First-principles data

1. B2 YAu: BEEF-vdW ΔE<sub>f</sub> -0.84 eV per atom
2. LuRh<sub>2</sub> Laves phase: PET-OMat (a learned potential that was trained on PBE), at its own relaxed structure and not DFT's ΔE<sub>f</sub> -0.76 eV per atom